We ran DFT-r2SCAN on Ta2FeCoIr2Zn2 in P-4m2, No. 115 and found that its field gradient Vzz (Ta) is -2.14 ×10²¹ V/m², its quadrupole coupling size (Ta) is 164 MHz and its highest NQR line (Ta) is 32.4 MHz.

We ran DFT-r2SCAN on Y3RhPt2In2Ge in Amm2, No. 38 and found that its field gradient Vzz (Pt) is 41.8 ×10²¹ V/m² and its field gradient's asymmetry (Pt) is 0.07.

When RuPt2Sn4 in R-3m, No. 166 is calculated with DFT-r2SCAN, the field gradient Vzz (Pt) is -17.2 ×10²¹ V/m² and the field gradient's asymmetry (Pt) is 0.00.

When SrAuSbSe3 in P21/m is calculated with r2SCAN+rVV10, the field gradient Vzz (Au) is 30.2 ×10²¹ V/m² and the field gradient's asymmetry (Au) is 0.30.

We ran DFT-r2SCAN on Ca3Pt6Al2 in Im-3m, No. 229 and found that its field gradient Vzz (Al) is 4.53 ×10²¹ V/m², its field gradient's asymmetry (Al) is 0.00, its quadrupole coupling size (Al) is 16.1 MHz and its highest NQR line (Al) is 4.82 MHz.

When Zr4AuAs in P4/mcc, No. 124 is calculated with DFT-r2SCAN, the field gradient Vzz (Au) is 11.6 ×10²¹ V/m² and the field gradient's asymmetry (Au) is 0.00.

We ran DFT-r2SCAN on SrMgPt2Al in I-4m2, No. 119 and found that its field gradient Vzz (Pt) is -20.7 ×10²¹ V/m² and its field gradient's asymmetry (Pt) is 0.70.

When ZrRhPdAu in Pmmm, No. 47 is calculated with DFT-r2SCAN, the field gradient Vzz (Au) is 9.14 ×10²¹ V/m² and the field gradient's asymmetry (Au) is 0.98.

When Ta2Rh5Pt in Pbam is calculated with DFT-r2SCAN, the field gradient Vzz (Pt) is -5.25 ×10²¹ V/m² and the field gradient's asymmetry (Pt) is 0.13.

When NaIr2Ga2 in P4/mbm is calculated with DFT-r2SCAN, the field gradient Vzz (Ir) is -37.0 ×10²¹ V/m² and the field gradient's asymmetry (Ir) is 0.46.

We ran DFT-r2SCAN on BaLaGe in Cmcm and found that its field gradient Vzz (Ba) is -7.77 ×10²¹ V/m², its field gradient's asymmetry (Ba) is 0.53, its quadrupole coupling size (Ba) is 44.3 MHz and its highest NQR line (Ba) is 23.2 MHz.

We ran r2SCAN+U+rVV10 on Tl2CrCl3F in Cmmm, No. 65 and found that its field gradient Vzz (Tl) is 1.59 ×10²¹ V/m², its field gradient's asymmetry (Tl) is 0.24, its field gradient Vzz (Cr) is 6.07 ×10²¹ V/m², its field gradient's asymmetry (Cr) is 0.70, its quadrupole coupling size (Cr) is 22.0 MHz and its highest NQR line (Cr) is 11.9 MHz.